Simulation summary

Within HSE06, an a-HfO$_{2}$ dielectric layer contacted on both sides by Pt(111) (int. 2) (remark: one small model of the interface; run without spin; this method failed its lab check on electron barriers) is found to have a hole barrier from the Fermi level to the oxide's VBM of 2.13 eV.
a stack of orthorhombic Hf0.5Zr0.5O2 between W(001) electrodes (interface 1) was studied in LAK (remark: one small model of the interface; the same calculation in HSE06 failed its lab check on electron barriers), where its hole barrier from the Fermi level to the oxide's VBM equals 3.80 eV.
a stack of amorphous Al2O3 between Mo(110) electrodes with 6.2 more O per nm² (interface 1) was studied in PBEsol (remark: one small model of the interface; the same calculation in HSE06 failed its lab check on electron barriers), where its hole barrier from the Fermi level to the oxide's VBM equals 2.60 eV.
Within PBEsol, a Ru(0001)/a-SiO$_{2}$/Ru(0001) sandwich structure with 1.1 additional oxygen atoms per square nanometre (int. 1) (remark: one small model of the interface; the same calculation in HSE06 failed its lab check on electron barriers) is found to have a hole barrier from the Fermi level to the oxide's VBM of 2.84 eV.
Within HSE06, a TiN(001)/a-Al$_{2}$O$_{3}$/TiN(001) sandwich structure with 5.2 additional oxygen atoms per square nanometre (int. 1) (remark: one small model of the interface; this method failed its lab check on electron barriers) is found to have a hole barrier from the Fermi level to the oxide's VBM of 2.01 eV.
a stack of amorphous HfO2 and amorphous SiO2 between TiN(001) electrodes with 1.7 more O per nm² (interface 2 (with the amorphous SiO2)) was studied in HSE06 (remark: one small model of the interface; this method failed its lab check on electron barriers), where its hole barrier from the Fermi level to the oxide's VBM equals 4.47 eV.
a stack of amorphous SiO2 between W(110) electrodes with 1.8 more O per nm² (interface 2) was studied in PBEsol (remark: one small model of the interface; the same calculation in HSE06 failed its lab check on electron barriers), where its hole barrier from the Fermi level to the oxide's VBM equals 3.44 eV.
a TiN(001)/a-SiO$_{2}$/TiN(001) sandwich structure with 1.7 additional oxygen atoms per square nanometre (int. 1) was studied in LAK (remark: one small model of the interface; the same calculation in HSE06 failed its lab check on electron barriers), where its hole barrier from the Fermi level to the oxide's VBM equals 4.02 eV.
Within LAK, a stack of monoclinic HfO2(001) between TiN(111) electrodes (interface 2) (remark: one small model of the interface; the same calculation in HSE06 failed its lab check on electron barriers) is found to have a hole barrier from the Fermi level to the oxide's VBM of 3.76 eV.
Within LAK, a stack of monoclinic ZrO2(010) between TiN(001) electrodes with 5.5 more O per nm² (int. 1) (remark: one small model of the interface; the same calculation in HSE06 failed its lab check on electron barriers) is found to have a hole barrier from the Fermi level to the oxide's VBM of 2.86 eV.
Within r2SCAN, a W(110)/a-Al$_{2}$O$_{3}$/W(110) sandwich structure with 6.2 additional oxygen atoms per square nanometre (int. 2) (remark: one small model of the interface; the same calculation in HSE06 failed its lab check on electron barriers) is found to have a hole barrier from the Fermi level to the oxide's VBM of 3.13 eV.
an a-SiO$_{2}$ dielectric layer contacted on both sides by Pt(111) (int. 1) was studied in r2SCAN (remark: one small model of the interface; the same calculation in HSE06 failed its lab check on electron barriers), where its hole barrier from the Fermi level to the oxide's VBM equals 2.86 eV.
Within r2SCAN, an a-Al$_{2}$O$_{3}$ dielectric layer contacted on both sides by Pt(111) (int. 2) (remark: one small model of the interface; the same calculation in HSE06 failed its lab check on electron barriers) is found to have a hole barrier from the Fermi level to the oxide's VBM of 2.25 eV.
Within PBEsol, a TaN(001)/a-HfO$_{2}$/TaN(001) sandwich structure (int. 1) (remark: one small model of the interface; the same calculation in HSE06 failed its lab check on electron barriers) is found to have a hole barrier from the Fermi level to the oxide's VBM of 3.16 eV.
Within LAK, a stack of monoclinic HfO2(001) between TaC(001) electrodes (int. 2) (remark: one small model of the interface; the same calculation in HSE06 failed its lab check on electron barriers) is found to have a hole barrier from the Fermi level to the oxide's VBM of 4.06 eV.
Within HSE06, a stack of monoclinic HfO2(010) between W(110) electrodes with 5.6 more O per nm² (int. 2) (remark: one small model of the interface; this method failed its lab check on electron barriers) is found to have a hole barrier from the Fermi level to the oxide's VBM of 3.73 eV.
a Mo(110)/a-SiO$_{2}$/Mo(110) sandwich structure with 1.8 additional oxygen atoms per square nanometre (int. 1) was studied in PBEsol (remark: one small model of the interface; the same calculation in HSE06 failed its lab check on electron barriers), where its hole barrier from the Fermi level to the oxide's VBM equals 3.28 eV.